Calculated properties

We ran r2SCAN on As3 Ba2 In2 P1 Sr1 in Cm (remark: doubtful) and found that its effective mass of electrons is 0.31 m_e.
When Al1 Na1 S2 in R3m is calculated with MS2, the effective mass of electrons is 0.46 m_e.
We ran r2SCAN+D3(BJ) on Ga2 Mg2 Se5 in P3̄m1 and found that its effective mass of electrons is 0.15 m_e.
We ran SCAN+rVV10 on Cd1 I6 Pb2 in P3̄1m (remark: doubtful) and found that its effective mass of electrons is 0.60 m_e.
When Br1 Cl3 Li1 Rb1 Tl2 in Pm is calculated with LAK, the effective mass of electrons is 0.83 m_e.
When Cs1 Rb1 S2 in Imm2 is calculated with PBEsol, the effective mass of electrons is 0.69 m_e.
We ran PBEsol on Cd1 Sb2 in P4₃2₁2 and found that its effective mass of electrons is 0.09 m_e.
When YCoH6 in R-3m is calculated with vdW-DF2, the effective mass of electrons is 0.71 m_e.
When Al1 In1 Se3 in Cc is calculated with PBEsol, the effective mass of electrons is 0.16 m_e.
When Ga1 Se3 Y1 in R3m is calculated with HSE06+D3(BJ), the effective mass of electrons is 0.17 m_e.
We ran r2SCAN on Ag1 As1 N2 in I4̄2d and found that its effective mass of electrons is 0.20 m_e.
We ran r2SCAN on Cs4 Hg1 P2 in R3̄m and found that its effective mass of electrons is 0.32 m_e.
We ran MVS on Hg3 S1 Te3 Zn1 in R3m and found that its effective mass of electrons is 0.12 m_e.
When Bi3 Sb1 Se3 Te3 in R3m is calculated with vdW-DF-cx, the effective mass of electrons is 0.16 m_e.
We ran HSE06 on Ge1 Li1 Ni1 Sc1 in F4̄3m and found that its effective mass of electrons is 0.59 m_e.
We ran PBEsol on Cd1 O2 Sr1 in Pnma and found that its effective mass of electrons is 0.25 m_e.
When As2 In7 P2 Sb3 in I4̄m2 is calculated with HSE06 (remark: doubtful: the gap is so narrow that the bands may be inverted), the effective mass of electrons is 0.02 m_e.
We ran MS-B86bl on LiNaAg2I4 in I-42m and found that its effective mass of electrons is 0.30 m_e.
We ran PBEsol on Cd3 Mg1 S1 Te3 in R3m and found that its effective mass of electrons is 0.10 m_e.
We ran AK13 on In1 K1 S2 in I4̄m2 and found that its effective mass of electrons is 0.53 m_e.
We ran HSE06 on Bi1 K2 Sc1 Te4 in P2/m (remark: doubtful) and found that its effective mass of electrons is 0.27 m_e.
We ran PBEsol on RbZnSbI6 in P312 (remark: doubtful) and found that its effective mass of electrons is 1.38 m_e.
We ran r2SCAN on Au1 Cl6 In1 Zr1 in P3m1 and found that its effective mass of electrons is 0.71 m_e.
We ran PBEsol on CsRbSe2 in Pmc21 and found that its effective mass of electrons is 1.06 m_e.
When Cs2 Pd2 Pt1 Se4 in Fmmm is calculated with r2SCAN, the effective mass of electrons is 1.14 m_e.
We ran TASK on dolomite-type SrMgC₂O₆ and found that its effective mass of electrons is 1.71 m_e.
When BSiPN4 in R3 is calculated with PBEsol, the effective mass of electrons is 1.56 m_e.
We ran PBEsol on Mg3 O5 Zn2 in R3̄m and found that its effective mass of electrons is 0.29 m_e.
When half-Heusler ZrNiGe is calculated with SG4, the effective mass of electrons is 0.63 m_e.
We ran r2SCAN on Hg1 Li2 Pb1 Te4 in I4̄2m (remark: doubtful: the gap is so narrow that the bands may be inverted) and found that its effective mass of electrons is 0.17 m_e.
We ran LDA on Ge1 Li2 Pb1 S2 Se2 in Fmm2 (remark: doubtful) and found that its effective mass of electrons is 0.31 m_e.
When Ca1 Cd2 Te4 Zn1 in I4̄ is calculated with PBEsol, the effective mass of electrons is 0.13 m_e.